N on O's site near the interface of SiO2 on Si(001), 0.3 Å deep on the Si side of interface 2, 2 Si bonds at the site / r2SCAN (remark: one site in one model; the same calculation in HSE06 missed its lab check) / transition level above valence band of Si (0/-1): 0.21 eV
O vacancy near an interface of the HfO2/SiO2/Si(001) stack, amorphous SiO2 at its second interface with HfO2 (interface 3), 2.3 Å into the SiO2, Si coordination 2 / HISS (remark: one site in one model; one charge is only metastable; not converged with the cell's size; the same calculation in HSE06 missed its lab check) / transition level above valence band of Si (+1/0): -0.83 eV